When GePbSb2Se4Te [#8] is calculated with r2SCAN (remark: doubtful: the gap is so narrow that the bands may be inverted), the hole effective mass m_h* harmonically averaged over directions is 0.177 mₑ. We ran r2SCAN on AlGa2S6Sc [#146] and found that its hole effective mass m_h* harmonically averaged over directions is 1.011 mₑ. When GaN2Sc [#166] (lattice parameters set to ScInN2 values) is calculated with revPBE, the hole effective mass m_h* harmonically averaged over directions is 0.605 mₑ. We ran PBE on Al2PbS4 [#66] (biaxial ε_∥ = +2%, (001) plane) and found that its hole effective mass m_h* harmonically averaged over directions is 0.832 mₑ.